DFT results

| crystal | case | functional | net spin on the atom (in its Voronoi cell) [electrons] |
|---|---|---|---|
| m-hafnia | La_{Hf}–W_{Hf} pair, charge -1, spin 1, about C1 symmetry, nucleus: Hf with 7 O at 2.04 to 2.24 Å, 3.38 Å from the atom with the most spin | PBEsol on HSE06 geometries | 0.011 |
| 4H-silicon carbide | Be_{Si}–F_{i} pair, 4H polytype, charge 0, spin 1/2, on the hexagonal site of Si, about Cs symmetry, nucleus: C with 4 Si at 1.88 to 1.89 Å, 2.84 Å from the atom with the most spin | r²SCAN on HSE06 geometries | 0.057 |